First-principles data

1. monoclinic AgMgNaO4Sn (101) [P2_1/c]: r²SCAN+rVV10 surface energy 1.04 J/m²